DFT results

Within r²SCAN+rVV10//rev-vdW-DF2, NH$_3$* → NH$_2$* + H* on Ru(0001) precovered with 2.9 PF$_3$/nm² (1.02 nm² cell) (remark: the same calculation in rev-vdW-DF2 missed its lab check on clean surfaces' barriers; any barrier to entering the layer is left out) is found to have a TS energy vs. gas-phase reactant of -0.17 eV. the reaction Mo((CH3)3CN)2Cl2* → Mo((CH3)3CN)Cl2* + (CH3)3CN* on Mo(110) precovered with 9.1 CO per nm² (1.75 nm² cell) was studied in rev-vdW-DF2 (remark: this method missed its lab check on clean surfaces' barriers; the barrier may be far too high, as the path may not begin at the reactant's lowest pose; the surface itself rearranges; the layer rearranges into a higher form than its reference, and a lower one may exist; any barrier to entering the layer is left out; only an estimate, as no saddle converged), where its TS energy vs. gas-phase reactant equals -0.97 eV. the reaction Ir(hfac)(CO)2* → Ir(CO)2* + hfac* on Ir(111) precovered with 4.3 C2H5 per nm² (1.61 nm² cell, hfac: hexafluoroacetylacetonate) was studied in RPBE//rev-vdW-DF2 (remark: the barrier may be too high, as the path starts above the reactants' lowest state; any barrier to entering the layer is left out), where its TS energy vs. gas-phase reactant equals 4.36 eV. Within optB88-vdW//rev-vdW-DF2, the reaction Rh(acac)(cod)* → Rh(acac)* + cod* on Rh(111) precovered with 11.4 Al per nm² (1.57 nm² cell, acac: acetylacetonate, cod: 1,5-cyclooctadiene) (remark: the same calculation in rev-vdW-DF2 missed its lab check on clean surfaces' barriers; the layer has a lower arrangement that the search missed; the barrier may be far too high, as the path may not begin at the reactant's lowest pose; the saddle has no imaginary mode on a rigid slab; the surface itself rearranges; the search may have missed a lower arrangement of the layer) is found to have a TS energy vs. gas-phase reactant of -3.24 eV.